Computed values

Calculations on Li8OsO6 in P-1, no. 2 with hybrid DFT (HSE06) yield a calculated minimum vertical gap between the valence and conduction bands of 2.07 eV.
With hybrid DFT (HSE06), we obtain for MgInGaS4 in I-4, no. 82 a calculated minimum vertical gap between the valence and conduction bands of 3.34 eV and a calculated fundamental gap including spin–orbit effects of 3.31 eV.